Computed values

compound, case, functional, remark, Si-H distance in the transition state (breaking bond) [Å], magnitude of the transition state's imaginary frequency (rigid slab) [cm-1], net Bader charge on the adsorbate in the transition state [e], zero-point correction to the forward barrier [eV]
SiH3CH3* → SiH2CH3* + H* step on Si-terminated NiSi2(111) at a CH3 precoverage of 5.2 nm⁻², surface cell area 1.15 nm², rev-vdW-DF2, -, 1.78, 679, -0.22, -0.08
the reaction Si2H6* → SiH3SiH2* + H* on Si-terminated tetragonal MoSi2(112) precovered with 6.5 Br per nm², 1.24 nm² cell, rev-vdW-DF2, the layer has a lower arrangement that the search missed; the surface itself rearranges, 1.63, 96, 0.01, -0.03
"elementary step SiHCl3* → SiCl3* + H* on the Cl-precovered (6.3 per nm²) Si-terminated PtSi(011) surface, axes b < a < c", surface cell area 1.58 nm², rev-vdW-DF2, the surface itself rearranges, 1.74, 162, 0.09, -0.05
decomposition of SiH2Cl2* to SiHCl2* + H* over silicon-terminated Mo3Si(110) with preadsorbed chlorine (8.9 atoms/nm²), surface cell area 1.35 nm², rev-vdW-DF2, "the barrier may be too low, as DFT didn't follow the whole path", 1.70, 95, -0.09, -0.02